* Zr6SiBr8Cl4 in P-1, (100) surface: r2SCAN meta-GGA surface energy γ 0.10 J m-2
* Ni6RuZn (100) surface in Fm-3m: r2SCAN meta-GGA surface energy γ 2.37 J m-2
* Ta3Cr3N in Fd-3m, (111) surface: r2SCAN meta-GGA surface energy γ 2.64 J m-2
* Li7GaNb8O16 in P-3m1, (01-12) surface: r2SCAN meta-GGA surface energy γ 1.72 J m-2
* Cs2AgYBr4Cl2 (112) surface in I4/mmm: r²SCAN+rVV10 surface energy γ 0.29 J m-2
* NaLa2SbO6 in P21/c, (101) surface: r2SCAN meta-GGA surface energy γ 1.10 J m-2
* ordered K0.5Na0.5P (001) surface in P212121: r2SCAN meta-GGA surface energy γ 0.28 J m-2
* ordered ZnSn0.5Ge0.5N2 (010) surface in Pmn21: r²SCAN+rVV10 surface energy γ 1.33 J m-2
* CuHg2Cd8MoTe8Se4 in Cm, (001) surface: r²SCAN+rVV10 surface energy γ 0.37 J m-2
* MgZnTeSe in R3m, (10-14) surface: r2SCAN meta-GGA surface energy γ 0.58 J m-2
* Ba2O in P-3m1, (10-11) surface: r²SCAN+rVV10 (remark: perhaps lowered by a distortion) surface energy γ 0.38 J m-2
* Tl7Pb15Bi5O (11-23) surface in R3m: r²SCAN+rVV10 surface energy γ 0.48 J m-2
* Cr2AlC MAX phase in P63/mmc, (20-21) surface, no spin: DFT (PBEsol) surface energy γ 2.45 J m-2
* Pd5Pb3 (100) surface in C2/c: r2SCAN meta-GGA surface energy γ 0.88 J m-2
* Na2Mo3Se4 in P-1, (001) surface: r2SCAN meta-GGA surface energy γ 0.43 J m-2
* BiCo2SbS2 (010) surface in P21, spin-unpolarized: r²SCAN+rVV10 surface energy γ 1.13 J m-2
* RaSnAs2 (110) surface in I4/mcm: r²SCAN+rVV10 surface energy γ 0.58 J m-2
* Ac6AgS5 in P4/mmm, (001) surface: r²SCAN+rVV10 surface energy γ 0.77 J m-2
* P2O3 in P21, (013) surface: r²SCAN+rVV10 (remark: may be polar) surface energy γ 1.07 J m-2
* BaPb2Hf2S7 (100) surface in Cmc21: r2SCAN meta-GGA surface energy γ 0.16 J m-2
* Tl3ScIn2Se6 (10-1) surface in C2/m: r²SCAN+rVV10 surface energy γ 0.38 J m-2
* MgZn2Cl6 in P-31m, (0001) surface: r²SCAN+rVV10 surface energy γ 0.11 J m-2
* RbScO2 (011) surface in P212121: r2SCAN meta-GGA surface energy γ 0.89 J m-2
* ordered In0.4Al0.6P (310) surface in Cmc21: r2SCAN meta-GGA surface energy γ 0.81 J m-2
* LiInO2 in R-3m, (0001) surface: r2SCAN meta-GGA surface energy γ 0.78 J m-2
* Pb2AcBr2F5 (113) surface in P4/nmm: r²SCAN+rVV10 surface energy γ 0.53 J m-2
* VO(AsO4) (vanadyl arsenate) in P21/c, (20-1) facet: r²SCAN+rVV10 surface energy γ 0.78 J m-2
* Na3SeS2 (21-32) surface in P-62m: r²SCAN+rVV10 (remark: perhaps lowered by a distortion) surface energy γ 0.48 J m-2
* RbYTe4 (110) surface in P4/nbm: r²SCAN+rVV10 surface energy γ 0.46 J m-2
* SrCa2CdO4 (01-18) surface in R-3m: r2SCAN meta-GGA surface energy γ 0.69 J m-2
* AgCu9Be5Si5Te20 (122) surface in I-4: r²SCAN+rVV10 (remark: may be polar) surface energy γ 0.59 J m-2
* CuP2O6 (copper metaphosphate) in C2/c, (31-1) facet: r²SCAN+U+rVV10 (remark: may be polar) surface energy γ 0.85 J m-2